Relaxed structures from a DFT study of these cases:
- rutile TiO2 with 1 Be for Ti and 2 Sb for Ti in 16 formula units; lowest arrangement found, stress-free
- anatase TiO2 with 1 Be for Ti and 2 Sb for Ti in 16 formula units; lowest arrangement found, stress-free
- α-PbO2-type TiO2 with 1 Be for Ti and 2 Sb for Ti in 16 formula units; lowest arrangement found, stress-free

They can include metastable forms, forms that only their symmetry keeps from distorting, and reference structures, such as a clean host or a free molecule. Many lattices were held, and may come from another functional. Learned potentials proposed many of the starting structures, and made any amorphous part.

A crystal, started in the columbite structure (1 Be, 32 O, 2 Sb and 13 Ti atoms), loosely relaxed in LDA with the lattice free:
48
Lattice="4.5367 5.4912 0.0024 4.5064 -5.4662 -0.0372 0.0377 -0.0354 -9.7462" pbc="T T T"
O 7.946 -0.827 -9.469
O 3.537 -0.704 -9.404
O 3.312 -3.441 -9.311
O 3.287 1.991 -9.343
Ti 2.246 -1.812 -8.673
Ti 6.773 -1.884 -8.627
Ti 4.577 0.907 -8.629
Be 4.151 -3.644 -7.923
O 5.708 -3.396 -7.69
O 1.152 -0.788 -7.721
O 5.576 -0.696 -7.748
O 5.739 2.031 -7.714
O 3.406 -2.314 -7.059
O 3.485 0.544 -6.958
O 8.008 0.69 -6.978
O 3.315 3.297 -6.957
Ti 2.234 1.791 -6.159
Sb 4.53 4.623 -6.187
Sb 4.499 -0.957 -6.106
Ti 6.693 1.763 -6.081
O 5.751 -2.192 -5.287
O 1.045 0.588 -5.281
O 5.542 0.563 -5.268
O 5.769 3.319 -5.318
O 7.985 -0.676 -4.555
O 3.273 -3.452 -4.532
O 3.445 -0.725 -4.478
O 3.303 2.045 -4.495
Ti 4.496 -4.539 -3.646
Ti 2.188 -1.879 -3.602
Ti 6.837 -1.853 -3.619
Ti 4.498 0.964 -3.57
O 5.743 -3.424 -2.898
O 0.992 -0.725 -2.929
O 5.543 -0.693 -2.873
O 5.782 2.038 -2.845
O 3.292 -2.159 -2.05
O 3.499 0.59 -2.058
O 8.001 0.616 -2.096
O 3.323 3.347 -2.076
Ti 4.519 -0.987 -1.282
Ti 2.195 1.718 -1.187
Ti 6.889 1.766 -1.105
Ti 4.508 4.581 -1.122
O 1.115 0.482 -0.594
O 5.699 -2.183 -0.465
O 5.743 3.29 -0.454
O 5.574 0.586 -0.414
